Computed values

Task: estimate the RPBE//rev-vdW-DF2 result for the reaction SiHCl3* → SiCl3* + H* on Si-terminated MnP-type RhSi(011) (axes b < a < c) precovered with 3.8 CH2CHCH2 per nm² (1.58 nm² cell) (remark: the layer has a lower arrangement that the search missed; the layer rearranges into a higher form than its reference, and a lower one may exist; any barrier to entering the layer is left out; further bonds break past the saddle).
Answer: transition-state energy relative to the gas-phase reactant 0.51 eV

Task: estimate the optB88-vdW//rev-vdW-DF2 result for the reaction Ni(CO)4* → Ni(CO)3* + CO* on Al/Ni-terminated NiAl(110) precovered with 4.3 C2H5 per nm² (0.94 nm² cell) (remark: the same calculation in rev-vdW-DF2 missed its lab check on clean surfaces' barriers; the layer rearranges into a higher form than its reference, and a lower one may exist; any barrier to entering the layer is left out).
Answer: transition-state energy relative to the gas-phase reactant -0.72 eV

Q: What does optB88-vdW//rev-vdW-DF2 give for the reaction Mo(C6H6)2* → Mo(cyclo[CCHCHCHCHCH])(C6H6)* + H* on Si-terminated hexagonal MoSi2(10-11) (remark: the same calculation in rev-vdW-DF2 missed its lab check)?
A: The transition-state energy relative to the gas-phase reactant is -0.09 eV.

Q: What does optB88-vdW//rev-vdW-DF2 give for Ni(CH2CHCH2)2(ads) → Ni(CH2CHCH2)(CH2CHCH)(ads) + H(ads) on Si-terminated NiSi2(111) at an H precoverage of 7.8 nm⁻² (1.15 nm² cell) (remark: the same calculation in rev-vdW-DF2 missed its lab check on clean surfaces' barriers; the barrier may be too high, as the path starts above the reactants' lowest state; the layer rearranges into a higher form than its reference, and a lower one may exist)?
A: The transition-state energy relative to the gas-phase reactant is 0.38 eV and the TS energy shift, covered minus clean surface, gas-referenced is 1.98 eV.

Task: estimate the rev-vdW-DF2 result for CH3OH* dissociation to CH3O* + H* on O/Ru(0001) with 5.9 O atoms/nm² (1.02 nm² cell) (remark: this method missed its lab check on clean surfaces' barriers; any barrier to entering the layer is left out).
Answer: transition-state energy relative to the gas-phase reactant -0.01 eV

Task: estimate the r2SCAN+rVV10//rev-vdW-DF2 result for the reaction AlH3(N(CH3)3)* → AlH3* + N(CH3)3* on Al/Ir-terminated IrAl(110) precovered with 2.9 CH2CHCH2 per nm² (1.02 nm² cell) (remark: the same calculation in rev-vdW-DF2 missed its lab check on clean surfaces' barriers; the barrier may be far too high, as the path may not begin at the reactant's lowest pose; only an estimate, as no saddle converged).
Answer: transition-state energy relative to the gas-phase reactant -2.73 eV and TS energy shift, covered minus clean surface, gas-referenced 0.50 eV

Task: estimate the r2SCAN+rVV10//rev-vdW-DF2 result for the dissociation of adsorbed SiH(CH3)3 into adsorbed Si(CH3)3 and H on CH3-precovered Mo(110) (7.1 CH3 per nm²) (1.12 nm² cell) (remark: the same calculation in rev-vdW-DF2 missed its lab check on clean surfaces' barriers; any barrier to entering the layer is left out).
Answer: transition-state energy relative to the gas-phase reactant 0.00 eV

Task: estimate the r2SCAN+rVV10//rev-vdW-DF2 result for the reaction Rh(MeCp)(chd)* → Rh(MeCp)* + chd* on Rh(211) precovered with 11.2 H per nm² (1.78 nm² cell, chd: 1,3-cyclohexadiene) (remark: the same calculation in rev-vdW-DF2 missed its lab check on clean surfaces' barriers; DFT didn't follow the whole path; an earlier saddle may be higher; the slab's lower magnetic state isn't used).
Answer: transition-state energy relative to the gas-phase reactant -2.16 eV

Task: estimate the RPBE//rev-vdW-DF2 result for WO2F2(a) → WO2F(a) + F(a) on Si-terminated t-WSi2(112) predosed to a coverage of 4.8 O atoms/nm² (1.24 nm² cell) (remark: the barrier may be too high, as the path starts above the reactants' lowest state; the saddle has no imaginary mode on a rigid slab; the surface itself rearranges; any barrier to entering the layer is left out).
Answer: transition-state energy relative to the gas-phase reactant -1.30 eV

Q: What does optB88-vdW//rev-vdW-DF2 give for the reaction Al(CH3)2Cl* → Al(CH3)Cl* + CH3* on Al-terminated RuAl(100) precovered with 2.5 acac per nm² (1.61 nm² cell, acac: acetylacetonate) (remark: the same calculation in rev-vdW-DF2 missed its lab check on clean surfaces' barriers; the saddle has no imaginary mode on a rigid slab; any barrier to entering the layer is left out)?
A: The transition-state energy relative to the gas-phase reactant is -0.94 eV.

Q: What does RPBE//rev-vdW-DF2 give for the reaction C2H6* → 2 CH3* on Si-terminated Mo5Si3(110)?
A: The transition-state energy relative to the gas-phase reactant is 2.62 eV.

Q: What does rev-vdW-DF2 give for the reaction AlH3(N(CH3)3)* → AlH2(N(CH3)3)* + H* on Al-terminated Al3Ti(110) precovered with 6.4 I per nm² (1.4 nm² cell) (remark: this method missed its lab check on clean surfaces' barriers; the layer has a lower arrangement that the search missed; any barrier to entering the layer is left out)?
A: The transition-state energy relative to the gas-phase reactant is -1.07 eV.

Q: What does rev-vdW-DF2 give for the reaction Si3H8* → SiH3SiH2SiH2* + H* on Si-terminated NbSi2(10-12) precovered with 7.8 CH3 per nm² (1.53 nm² cell) (remark: this method missed its lab check on clean surfaces' barriers; the surface itself rearranges; may include a further rebuilding of the surface; getting through the layer probably has a higher barrier; the top lies below the separated reactants or products)?
A: The transition-state energy relative to the gas-phase reactant is -0.43 eV.

Q: What does optB88-vdW//rev-vdW-DF2 give for the reaction Cu(P(CH3)3)(acac)* → Cu(P(CH3)3)* + acac* on Al-terminated θ-CuAl2(001) precovered with 16.4 H per nm² (1.83 nm² cell, acac: acetylacetonate) (remark: the same calculation in rev-vdW-DF2 missed its lab check on clean surfaces' barriers; the surface itself rearranges; the layer rearranges into a higher form than its reference, and a lower one may exist; may include a further rebuilding of the surface; further bonds break past the saddle)?
A: The transition-state energy relative to the gas-phase reactant is -2.02 eV.

Q: What does optB88-vdW//rev-vdW-DF2 give for Cl transfer to the surface (TaCl5* → TaCl4* + Cl*) on the Al-terminated Al3Ta(110) slab with a preadsorbed Ta layer of 17.9 atoms nm⁻² (1.4 nm² cell) (remark: the same calculation in rev-vdW-DF2 missed its lab check on clean surfaces' barriers; further bonds break past the saddle)?
A: The transition-state energy relative to the gas-phase reactant is -6.61 eV and the TS energy shift, covered minus clean surface, gas-referenced is -4.58 eV.

Q: What does RPBE//rev-vdW-DF2 give for decomposition of adsorbed IrCl(CO)3 to adsorbed IrCl(CO)2 and adsorbed CO on Ir(111) with 21.3 preadsorbed B atoms per nm² (1.03 nm² cell) (remark: the barrier may be too high, as the path starts above the reactants' lowest state; the search may have missed a lower arrangement of the layer)?
A: The transition-state energy relative to the gas-phase reactant is -0.12 eV and the TS energy shift, covered minus clean surface, gas-referenced is 1.41 eV.